Computed values

amorphous InGaZnO4 quenched at 270 K/ps, O atom (neighbours Ga at 1.78 Å (which has 4 O), Zn at 1.91 Å (4 O), Zn at 2.03 Å (3 O); 2.67 Å from the defect) at an O vacancy holding one H (charge -1; as H on metal; the missing O was bonded to 1 In, 1 Ga and 2 Zn; nearest metals Zn at 1.8 Å, In at 2.0 Å, Ga at 2.2 Å, Zn at 2.3 Å and In at 3.4 Å) by DFT-r2SCAN (remark: not checked against measurements; a learned potential made the glass; it may ionize in a larger cell; metals trap two of the electrons, and in HSE06 such forms are almost never as stable as charge +1; includes a lasting rearrangement of the glass; without the cell's charged background, about 0.2 eV higher per unit of positive charge; with the core hole its sign may differ) => ΔEB(O 1s, initial state) with respect to the pristine-film O average -0.42 eV, initial-state O 1s core-level shift (CLS) from the same atom's binding energy in the pristine structure -0.89 eV